amorphous GaZnO_x (Ga/Zn = 5/1), O atom (bonded to 3 Ga; 2.74 Å from the defect) at an O vacancy holding two H (charge 0; as two H on metals; the missing O was bonded to 3 Ga; nearest metals Ga at 1.8 Å, Ga at 2.1 Å, Ga at 2.2 Å, Ga at 3.1 Å and Zn at 3.4 Å) | r2SCAN meta-GGA (remark: not checked against measurements; a learned potential made the glass; with the core hole its sign may differ) | initial-state O 1s binding energy relative to the average for oxygen in the defect-free film: -0.16 eV | change in the atom's initial-state O 1s binding energy on introducing the defect: 0.01 eV
amorphous GaZnO_x (Ga/Zn = 2/1), O atom (bonded to 2 Ga and 2 Zn; 2.87 Å from the defect) at an O vacancy (charge +2; the missing O was bonded to 3 Ga; nearest metals Ga at 2.3 Å, Ga at 2.4 Å, Ga at 2.7 Å, Zn at 2.9 Å and Ga at 3.1 Å) | r2SCAN meta-GGA (remark: not checked against measurements; a learned potential made the glass; includes a lasting rearrangement of the glass; without the cell's charged background, about 0.2 eV higher per unit of positive charge; with the core hole its sign may differ) | initial-state O 1s binding energy relative to the average for oxygen in the defect-free film: 0.43 eV | change in the atom's initial-state O 1s binding energy on introducing the defect: 0.16 eV
amorphous InGaO_x (In/Ga = 2/1), O atom (bonded to 2 In and 1 Ga; 3.57 Å from the defect) at an O vacancy (charge +2; the missing O was bonded to 4 In; nearest metals In at 2.2 Å, In at 2.4 Å, In at 2.6 Å, In at 2.7 Å and In at 3.5 Å) | r2SCAN meta-GGA (remark: not checked against measurements; a learned potential made the glass; without the cell's charged background, about 0.2 eV higher per unit of positive charge; with the core hole its sign may differ) | initial-state O 1s binding energy relative to the average for oxygen in the defect-free film: -0.39 eV | change in the atom's initial-state O 1s binding energy on introducing the defect: -0.13 eV
amorphous InZnO_x (In/Zn = 1/2), O atom (bonded to 1 In and 3 Zn; to 1 In and 4 Zn without the defect; 2.95 Å from the defect) at interstitial H (charge -1; as a hydroxyl; nearest metals Zn at 2.7 Å, In at 2.7 Å, Zn at 2.8 Å, Zn at 3.1 Å and Zn at 3.1 Å) | r2SCAN meta-GGA (remark: not checked against measurements; a learned potential made the glass; it may ionize in a larger cell; metals trap two of the electrons, and in HSE06 such forms are almost never as stable as charge +1; includes a lasting rearrangement of the glass; without the cell's charged background, about 0.2 eV higher per unit of positive charge; with the core hole its sign may differ) | initial-state O 1s binding energy relative to the average for oxygen in the defect-free film: 0.32 eV | change in the atom's initial-state O 1s binding energy on introducing the defect: -0.25 eV